Simulation summary

Compound, Symmetry, System, Method, VBM depth below vacuum [eV]
(100) pseudocubic Si3P4 surface, No. 215, "outermost layer Si, subsurface 2 P, from the bulk band edges", HSE, 5.26